Simulation summary

Calculations on orthorhombic Zr<sub>2</sub>Co<sub>2</sub>Ir in Immm with DFT (r2SCAN) yield an absolute value of the nuclear quadrupole coupling constant of cobalt of 23.6 MHz and a highest ν<sub>NQR</sub>(Co) of 5.00 MHz. With r²SCAN shifted to the HSE06 gap, we obtain for CsPrP4O12 in P21 (remark: 4f levels left out) an optical absorption edge at 1 μm⁻¹ (direct transitions only) of 7.76 eV, a theoretical absorption edge offset above E<sub>g</sub> of 0.60 eV, an optical absorption edge at 10 μm⁻¹ (direct transitions only) of 7.90 eV, an optical absorption coefficient for vertical transitions at a wavelength of 589 nm of 0.00 per μm and a photovoltaic efficiency limit of a 0.5 μm film from direct optical transitions of 0.0 %.